Calculations on Hf-alloyed CaTiO3 perovskite with 4 Hf on the Ti sublattice per 8 formula units (single quasirandom supercell with P1 symmetry at zero stress) with r²SCAN+rVV10 (remark: not checked against measurements) yield a share of O in the valence band edge of 0.94, a share of Ti in the conduction band edge of 0.84, a share of O in the conduction band edge of 0.08 and a share of Hf in the conduction band edge of 0.05.